Si3Ge2Sn in P3m1, neutral Sn vacancy defect (Vac_Sn), +1% biaxial strain in the (0001) plane of the ordered structure, 24-atom supercell
functional: DFT (PBEsol)
average outward displacement of the defect's nearest neighbors: -0.786 Å
maximum atomic displacement in the host lattice: 2.718 Å

ordered Hf0.75Ti0.25Se2 in P2/m, neutral Hf vacancy defect (Vac_Hf) (site 3 of 3), 24 atoms per supercell
functional: PBE+D3(BJ)
average outward displacement of the defect's nearest neighbors: -0.061 Å
maximum atomic displacement in the host lattice: 0.077 Å

Al2SrSi2 in P-3m1, neutral Sr vacancy defect (Vac_Sr), 30 atoms per supercell
functional: DFT (r2SCAN)
average outward displacement of the defect's nearest neighbors: -0.025 Å
maximum atomic displacement in the host lattice: 0.036 Å

GaAlP2 in P-4m2, neutral Ga vacancy, 32-atom cell
functional: DFT (PBEsol)
average outward displacement of the defect's nearest neighbors: -0.113 Å
maximum atomic displacement in the host lattice: 0.115 Å

rock-salt aluminum arsenide, neutral As vacancy defect (Vac_As), 54 atoms per supercell
functional: DFT (r2SCAN)
average outward displacement of the defect's nearest neighbors: 0.237 Å
maximum atomic displacement in the host lattice: 0.237 Å

CsCl-type RuTi, neutral Ru on the Ti site (Ru_Ti), 32 atoms per supercell
functional: DFT (PBE)
average outward displacement of the defect's nearest neighbors: 0.036 Å
maximum atomic displacement in the host lattice: 0.064 Å

ordered Al0.75Ga0.25Sb in P-43m, neutral Sb on the Al site (Sb_Al), 32 atoms per supercell
functional: DFT (PBEsol)
average outward displacement of the defect's nearest neighbors: 0.259 Å
maximum atomic displacement in the host lattice: 0.259 Å

Al2NiCo in Pmma, neutral Co on the Ni site (Co_Ni), 32 atoms per supercell
functional: DFT (PBEsol)
average outward displacement of the defect's nearest neighbors: -0.008 Å
maximum atomic displacement in the host lattice: 0.018 Å

Ge2InSbTe5 in P3m1, neutral Sb on the Te site (Sb_Te) (site 5 of 5), 36 atoms per supercell
functional: rVV10
average outward displacement of the defect's nearest neighbors: -0.059 Å
maximum atomic displacement in the host lattice: 0.120 Å

Pd6FeMn in Fm-3m, neutral Fe vacancy defect (Vac_Fe), 32 atoms per supercell
functional: DFT (PBE)
average outward displacement of the defect's nearest neighbors: 0.008 Å
maximum atomic displacement in the host lattice: 0.008 Å

SnGeSiN4 in P2_1/m, neutral Ge vacancy defect (Vac_Ge), 28 atoms per supercell
functional: DFT (LDA)
average outward displacement of the defect's nearest neighbors: 0.047 Å
maximum atomic displacement in the host lattice: 0.278 Å

ordered BeAl1.5Ga0.5O4 in Pm, neutral O vacancy defect (Vac_O) (site 5 of 8), 42 atoms per supercell
functional: DFT (PBE)
average outward displacement of the defect's nearest neighbors: 0.045 Å
maximum atomic displacement in the host lattice: 0.240 Å

SrLaGaO4 (strontium lanthanum gallate) in Imm2, neutral Ga on the Sr site (Ga_Sr), -1.5% biaxial strain in the (100) plane, 35-atom supercell
functional: DFT (PBEsol)
average outward displacement of the defect's nearest neighbors: 0.002 Å
maximum atomic displacement in the host lattice: 0.338 Å

Mg2Ir4GaSb in R-3m, neutral Ir vacancy (14-fold site), 32-atom cell
functional: DFT (PBE)
average outward displacement of the defect's nearest neighbors: -0.043 Å
maximum atomic displacement in the host lattice: 0.118 Å

W3NbSSe7 in P3m1, neutral Se vacancy defect (Vac_Se) (site 6 of 7), 36 atoms per supercell
functional: rev-vdW-DF2
average outward displacement of the defect's nearest neighbors: -0.065 Å
maximum atomic displacement in the host lattice: 0.077 Å

BiIn7 in P-6m2, neutral In vacancy defect (Vac_In) (site 3 of 3), 24 atoms per supercell
functional: DFT (PBEsol)
average outward displacement of the defect's nearest neighbors: -0.033 Å
maximum atomic displacement in the host lattice: 0.049 Å

ordered Hf0.5Zr0.5N in I4_1/amd, neutral Zr vacancy defect (Vac_Zr), 32 atoms per supercell
functional: DFT (PBEsol)
average outward displacement of the defect's nearest neighbors: 0.051 Å
maximum atomic displacement in the host lattice: 0.084 Å

CoRu3Y2 in R-3m, neutral Ru on the Co site (Ru_Co), 24 atoms per supercell
functional: DFT (PBEsol)
average outward displacement of the defect's nearest neighbors: 0.043 Å
maximum atomic displacement in the host lattice: 0.044 Å

AlIn2ScO6 in R3, neutral In on the Al site (In_Al), 40 atoms per supercell
functional: DFT (PBEsol)
average outward displacement of the defect's nearest neighbors: 0.166 Å
maximum atomic displacement in the host lattice: 0.200 Å

Al3Ag in Cmmm, neutral Al vacancy defect (Vac_Al) (next to 2 Ag and 10 Al), 32 atoms per supercell
functional: DFT (PBEsol)
average outward displacement of the defect's nearest neighbors: -0.046 Å
maximum atomic displacement in the host lattice: 0.051 Å

WRu3O8 in Pmmm, neutral O vacancy (site 2 of 4), 24-atom cell
functional: DFT (r2SCAN)
average outward displacement of the defect's nearest neighbors: 0.038 Å

L12 AgCu3, neutral Ag vacancy defect (Vac_Ag), 32 atoms per supercell
functional: DFT (r2SCAN)
average outward displacement of the defect's nearest neighbors: -0.076 Å
maximum atomic displacement in the host lattice: 0.076 Å

ScGe2SbTe5 in P3m1, neutral Sc on the Sb site (Sc_Sb), 36 atoms per supercell
functional: rev-vdW-DF2
average outward displacement of the defect's nearest neighbors: -0.144 Å
maximum atomic displacement in the host lattice: 0.267 Å

HfZr2TiN4 in Pmm2, neutral N vacancy (site 1 of 4), 32-atom cell
functional: DFT (r2SCAN)
average outward displacement of the defect's nearest neighbors: 0.056 Å
maximum atomic displacement in the host lattice: 0.078 Å

Ga2O3 in P-1, neutral O vacancy (site 3 of 3), 30-atom cell
functional: DFT (PBE)
average outward displacement of the defect's nearest neighbors: -0.079 Å
maximum atomic displacement in the host lattice: 0.386 Å

MgCdZn2Te4 in P-4m2, neutral Te vacancy (next to 2 Mg and 2 Zn), 32-atom cell
functional: DFT (PBE)
average outward displacement of the defect's nearest neighbors: -0.229 Å
maximum atomic displacement in the host lattice: 1.191 Å

Al2GaN3 in P3m1, neutral N vacancy defect (Vac_N) (next to 1 Al and 3 Ga), 24 atoms per supercell
functional: DFT (PBEsol)
average outward displacement of the defect's nearest neighbors: -0.066 Å
maximum atomic displacement in the host lattice: 0.078 Å

WTaS4 in P-6m2, neutral W vacancy defect (Vac_W), 24 atoms per supercell
functional: PBE+D3(BJ)
average outward displacement of the defect's nearest neighbors: 0.037 Å
maximum atomic displacement in the host lattice: 0.085 Å

ordered PbSe0.5Te0.5 in R-3m, neutral Se vacancy defect (Vac_Se), 32 atoms per supercell
functional: DFT (PBE)
average outward displacement of the defect's nearest neighbors: -0.062 Å
maximum atomic displacement in the host lattice: 0.088 Å

ScAlO3 (scandium aluminate) in C2/m, neutral O vacancy defect (Vac_O) (4-fold site), 30 atoms per supercell
functional: DFT (PBE)
average outward displacement of the defect's nearest neighbors: -0.057 Å
maximum atomic displacement in the host lattice: 0.139 Å

MoTiS2Se2 in P3m1, neutral Se on the S site (Se_S) (next to 3 Ti), 24 atoms per supercell
functional: PBE+D3(BJ)
average outward displacement of the defect's nearest neighbors: 0.042 Å
maximum atomic displacement in the host lattice: 0.049 Å

ordered ZnSn0.5Si0.5O3 in R3, neutral Sn vacancy defect (Vac_Sn), 40 atoms per supercell
functional: DFT (PBE)
average outward displacement of the defect's nearest neighbors: -0.033 Å
maximum atomic displacement in the host lattice: 2.713 Å